Computed values

Formula & System & Method & Remark & A_iso(¹¹⁵In) [MHz] & ¹¹⁵In hyperfine coupling tensor principal component (smallest in magnitude) [MHz] & Second-strongest principal hyperfine coupling to the indium-115 nucleus [MHz] & Strongest principal hyperfine coupling to the indium-115 nucleus [MHz] \\
\hline
amorphous InGaZnO4 (cooled at 270 K/ps) & In atom (neighbours O at 2.15, 2.26, 2.30 and 2.31 Å; nearest metal Zn at 3.13 Å; 3.27 Å from the defect) with the most spin in its sphere at an O vacancy holding one H (charge 0; as H on metal; the missing O was bonded to 2 In and 1 Ga; nearest metals Ga at 1.7 Å, In at 2.3 Å, In at 3.3 Å, Ga at 3.5 Å and Zn at 3.7 Å) & r2SCAN meta-GGA & not checked against measurements; a learned potential made the glass; this method's Ga and In couplings were 30 to 70% too small in two measured radicals; the isotropic part lacks core polarization; this form is never the stable one in HSE06 & 7105 & 7019 & 7027 & 7270 \\